| Compound | Case | Method | Remark | Ga 2p core-level shift (CLS) from the mean Ga binding energy in the pristine film [eV] |
|---|---|---|---|---|
| amorphous ternary oxide containing gallium and zinc in a mole ratio of 5 to 1 | Ga atom (neighbours O at 1.88, 1.91, 2.04 and 2.07 Å; H at 1.59 Å; nearest metal Ga at 2.90 Å; 1.58 Å from the defect) at an O vacancy holding one H (charge -1; as H on metal; the missing O was bonded to 3 Ga; nearest metals Ga at 1.5 Å, Ga at 1.7 Å, Ga at 1.9 Å, Ga at 3.3 Å and Ga at 3.5 Å) | r²SCAN ΔSCF | not checked against measurements; a learned potential made the glass; metals trap two of the electrons, and in HSE06 such forms are almost never as stable as charge +1; without the cell's charged background, about 0.2 eV higher per unit of positive charge | -0.34 |
| amorphous phase of InGaZnO₄ (3 K/ps quench) | Ga atom (with a share of the trapped electrons; neighbours O at 1.87, 1.93 and 1.98 Å; nearest metal Zn at 2.39 Å; 4.47 Å from the defect) at interstitial H (charge -1; as a hydroxyl; nearest metals Ga at 2.4 Å, Zn at 2.5 Å, Zn at 2.6 Å, In at 2.7 Å and In at 2.8 Å) | LAK ΔSCF on r²SCAN geometries | not checked against measurements; a learned potential made the glass; metals trap two of the electrons, and in HSE06 such forms are almost never as stable as charge +1; includes a lasting rearrangement of the glass; without the cell's charged background, about 0.2 eV higher per unit of positive charge | -0.12 |
| amorphous Ga-Zn oxide (Ga:Zn = 1:2) | Ga atom (with a share of the trapped electrons; neighbours O at 1.85, 1.91 and 1.99 Å; nearest metal Ga at 2.42 Å; 1.72 Å from the defect) at an O vacancy (charge 0; the missing O was bonded to 2 Ga and 2 Zn; nearest metals Ga at 1.6 Å, Ga at 1.7 Å, Zn at 2.6 Å, Zn at 2.8 Å and Zn at 3.3 Å) | r²SCAN ΔSCF | not checked against measurements; a learned potential made the glass; includes a lasting rearrangement of the glass | -0.24 |
| amorphous In-Ga-Zn oxide (In:Ga:Zn = 1:3:6) | Ga atom (with a share of the trapped electrons; neighbours O at 1.86, 1.89 and 1.90 Å; nearest metal Ga at 2.51 Å; 1.67 Å from the defect) at an O vacancy (charge 0; the missing O was bonded to 1 In, 2 Ga and 1 Zn; nearest metals Ga at 1.7 Å, Ga at 1.7 Å, Zn at 1.8 Å, In at 2.7 Å and Ga at 3.2 Å) | HSE06 ΔSCF on r²SCAN geometries | not checked against measurements; a learned potential made the glass | 0.12 |
| amorphous Ga₂O₃ (a-Ga₂O₃) | Ga atom (with a share of the trapped electrons; neighbours O at 1.92, 1.95 and 1.97 Å; nearest metal Ga at 2.36 Å; 2.71 Å from the defect) at an O vacancy holding one H (charge -1; as H on metal; the missing O was bonded to 3 Ga; nearest metals Ga at 1.7 Å, Ga at 1.9 Å, Ga at 2.2 Å, Ga at 2.7 Å and Ga at 3.2 Å) | r²SCAN ΔSCF | not checked against measurements; a learned potential made the glass; metals trap two of the electrons, and in HSE06 such forms are almost never as stable as charge +1; without the cell's charged background, about 0.2 eV higher per unit of positive charge | -0.75 |
| amorphous ternary oxide containing indium and gallium in a mole ratio of 3 to 1 | Ga atom (neighbours O at 1.81, 1.82, 1.83 and 1.93 Å; nearest metal Ga at 3.05 Å; 2.53 Å from the defect) at interstitial H (charge +1; as a hydroxyl; nearest metals Ga at 2.5 Å, In at 2.7 Å, Ga at 2.9 Å, Ga at 3.2 Å and In at 3.2 Å) | HSE06 ΔSCF on r²SCAN geometries | not checked against measurements; a learned potential made the glass; without the cell's charged background, about 0.2 eV higher per unit of positive charge | 0.23 |
| amorphous In-Ga-Zn-O (In:Ga:Zn = 10:1:1) | Ga atom (with a share of the trapped electrons; neighbours O at 1.84, 1.85 and 1.94 Å; nearest metal In at 2.81 Å; 2.66 Å from the defect) at interstitial H (charge -1; as a hydroxyl; nearest metals In at 2.6 Å, Ga at 2.7 Å, In at 2.7 Å, In at 2.7 Å and In at 2.8 Å) | LAK ΔSCF on r²SCAN geometries | not checked against measurements; a learned potential made the glass; it may ionize in a larger cell; metals trap two of the electrons, and in HSE06 such forms are almost never as stable as charge +1; without the cell's charged background, about 0.2 eV higher per unit of positive charge | -0.73 |
| amorphous In-Ga-Zn-O (In:Ga:Zn = 1:4:1) | Ga atom (neighbours O at 1.89, 1.94, 1.94 and 2.20 Å; H at 1.57 Å; nearest metal Ga at 2.86 Å; 1.57 Å from the defect) at an O vacancy holding two H (charge 0; as two H on metals; the missing O was bonded to 1 In and 2 Ga; nearest metals Ga at 2.1 Å, Ga at 2.4 Å, In at 2.5 Å, Ga at 2.9 Å and Ga at 3.3 Å) | LAK ΔSCF on r²SCAN geometries | not checked against measurements; a learned potential made the glass | -0.10 |